Calculated properties

- fluorinated (-111) surface of monoclinic HfO2 with 18.3 F atoms per nm², surface Hf atom (bonded to 5 F, and to F of the adsorbate; 0.1 Å above the adsorbate-free surface's top heavy atom) beside reacted F2 (split into 2 × F (on Hf)), surface coverage 0.76 nm⁻²: PBEsol ΔSCF on r²SCAN+rVV10 geometries (remark: its lab check passed, but had no case like this; the surface is metastable, as it has a lower form; other products may be lower; less sure for a transition metal in a compound) core-level Hf 4f7/2 binding-energy shift (relative to the substrate's own line) 2.03 eV